crystal; case; method; remark; O 1s binding energy (referenced to the vacuum level of the adsorbate-free surface, calibrated to one measured line) [eV]; EB(O 1s) − EB(substrate O 1s) [eV]
hydroxyl-terminated monoclinic HfO2 (-111) (terminal OH: 2.3 nm⁻², bridging OH: 2.3 nm⁻², H2O: 2.3 nm⁻²); "O atom (bonded to H and C, and to Hf of the surface; donating an H bond to O) of intact adsorbed iPrOH, surface coverage 0.76 nm⁻²"; HSE06 ΔSCF on r²SCAN+rVV10 geometries; its lab check passed, but had no case like this; 538.04; 3.32